HSE run on AgScO2 (P63/mmc) finished: computed smallest valence-to-conduction band separation at the same k-point = 4.22 eV
r²SCAN run on Ta2N3 (R-3c) finished: magnetic moment per atom = 0.00 μB per atom
PBEsol, Reuss's bound at 300 K run on LaRhGeSi (Cmcm) finished: BR (300 K, PBEsol) = 113 GPa
r²SCAN run on Th6Pd5Au3 (R3) finished: volume per atom = 23.4 A^3/atom
isotropic Eliashberg theory in PBEsol run on epsilon-ZrH2 (I4/mmm) finished: isotropic Migdal–Eliashberg critical temperature = 0.0 K
the Bethe-Salpeter equation (on r2SCAN's bands) run on Li3NbO4 (P-1), gap: G0W0 finished: Eb^BSE (lowest singlet exciton) = 2.037 eV, E(first bright exciton) − E(S1) = 393 meV, energy difference ΔE between the first non-dark singlet state and the lowest singlet state = 0.000 meV, total oscillator strength f_tot of the first bright exciton = 0.33 per nm³, first bright exciton's oscillator strength in its most strongly absorbed polarisation = 1.0 per nm³, exciton singlet–triplet splitting = 357.4 meV
r²SCAN run on Tc4Pt5B (R3m) finished: magnetic moment per atom = 0.00 μB per atom
HSE run on Pb2ThO4 (P-3m1) finished: volume per atom = 18.8 A^3/atom
r²SCAN run on NbSeCl (R3m) finished: theoretical density = 5.22 g cm⁻³, ΔE vs. competing phases = 23 meV/atom, cohesive energy (E_coh) = 4.70 eV/atom
optB86b-vdW run on CaAuI (P4/nmm) finished: E_f = -1.08 eV/atom
r2SCAN+D4 run on NbSeBr (R3m) (remark: the magnetic order is undecided) finished: maximum magnetic moment on an individual atom = 0.45 μ_B, spontaneous magnetization = 0.08 T, energy gain of the FM state over the most stable alternative spin configuration = 0.0 meV per magnetic atom
GGA-PBEsol run on GaAl (P4/nmm) finished: volume per atom = 16.8 A^3/atom
GGA-PBE run on Sc2GaC (P63/mmc) finished: theoretical density = 4.10 g cm⁻³, ΔE vs. competing phases = 57 meV/atom, cohesive energy (E_coh) = 5.22 eV/atom, density of states at the Fermi level = 0.63 per eV per atom
r2SCAN, averaged at 300 K run on ReAlSi (Cmcm) finished: average effective mass of holes = 0.31 m_0
r2SCAN+rVV10 run on In2HfF6 (P-3m1) finished: E_f = -3.06 eV/atom
r²SCAN run on Y3Au3Bi2Sb2 (I213) finished: E_f = -0.84 eV/atom
r²SCAN run on La3Au3Sb4 (I-43d) finished: magnetic moment per atom = 0.00 μB per atom
r²SCAN run on Rb2Po2O5 (Ima2) finished: volume per atom = 20.7 A^3/atom
r2SCAN+rVV10 run on CuCd2InSe4 (I-42m) finished: volume per atom = 26.2 A^3/atom
derived from r2SCAN+U and from harmonic phonons (PBEsol) run on Gd2MgFeO6 (R-3) finished: harmonic volumetric specific heat at 298 K calculated with PBEsol = 2.95 MJ/(m³·K)
r2SCAN, from the optical spectrum run on Mg3VPt4 (I4/mmm), wavelength: 633, thickness: 10 finished: plasma frequency of the conduction electrons = 5.29 eV
r²SCAN run on Sc2Zr2N2S3 (R-3m) finished: E_f = -2.03 eV/atom
r2SCAN+rVV10 run on Cs2O (Pnnm) finished: theoretical density = 5.00 g cm⁻³, cohesive energy (E_coh) = 2.61 eV/atom [observed: Cs2O (CdCl2 type, R-3m): density 4.69 g/cm³ (pycnometric); Cs2O (R-3m): cohesive energy 179 kcal/mol (298 K)]
r²SCAN run on RbCuF6 (R-3) finished: magnetic moment per atom = 0.00 μB per atom